First-principles data

Within HSE06 hybrid DFT, Mg4CuGa [I422] (at 4 GPa) is found to have a density of states within about 0.2 eV of the Fermi level of 0.315 states/eV per atom.

monoclinic MoP2 (molybdenum diphosphide) [C2/m] (ε_[001] = -2.4%, uniaxial) was studied in rev-vdW-DF2, where its density of states within about 0.2 eV of the Fermi level equals 0.295 states/eV per atom.

Within HSE06 hybrid DFT, orthorhombic Cr3C2 (trichromium dicarbide) [Cmcm] (+3% (001) biaxial strain) is found to have a density of states within about 0.2 eV of the Fermi level of 0.445 states/eV per atom, an energy relative to the unstrained cell of 29.44 meV/atom and a mean in-plane stress, positive in tension of 17.12 GPa.

Within optB86b-vdW, rhombohedral WN2 (tungsten dinitride) [R-3m] is found to have a density of states within about 0.2 eV of the Fermi level of 0.369 states/eV per atom and a mean Fermi velocity of 5.070 10⁵ m/s.

tetragonal V2B [I4/mcm] (pressurized to 10 GPa) was studied in HSE06 hybrid DFT, where its density of states within about 0.2 eV of the Fermi level equals 0.379 states/eV per atom.

Within LAK, hexagonal ordered Hf3Al0.5Ga0.5 [P-6m2] is found to have a density of states within about 0.2 eV of the Fermi level of 0.671 states/eV per atom.

tetragonal VCu8 [I4/mmm] was studied in DFT (PBEsol) (remark: not the ground state), where its density of states within about 0.2 eV of the Fermi level equals 0.757 states/eV per atom, its spin polarisation near the Fermi level equals 31.82 % and its largest spin moment on one atom equals 1.650 μB.

Within LDA (VWN), A15 vanadium-gallium is found to have a density of states within about 0.2 eV of the Fermi level of 1.862 states/eV per atom.

Within r2SCAN-L, tetragonal Au2CuIn [I4/mmm] is found to have a density of states within about 0.2 eV of the Fermi level of 0.278 states/eV per atom and a mean Fermi velocity of 13.28 10⁵ m/s.

trigonal Zr2Ni4GaSb [P-3m1] (ε_[1-100] = -2%, uniaxial) was studied in r2SCAN+rVV10, where its density of states within about 0.2 eV of the Fermi level equals 0.501 states/eV per atom.

Within DFT (PBEsol), tetragonal YCo2Al2 [I4/mmm] is found to have a density of states within about 0.2 eV of the Fermi level of 0.851 states/eV per atom, a shear modulus (Hill average) of 39.57 GPa, a Young's modulus (Hill average) of 107.5 GPa, an elastic constant C11 of 172.4 GPa, an elastic constant C12 of 88.21 GPa and an elastic constant C13 of 109.5 GPa.

Within r2SCAN+D3(BJ), gray arsenic [R-3m] (uniaxial [11-20] strain of +4.5%, laterally clamped) (remark: doubtful: the k-mesh, or the interpolation on it, may be too coarse) is found to have a density of states within about 0.2 eV of the Fermi level of 0.083 states/eV per atom.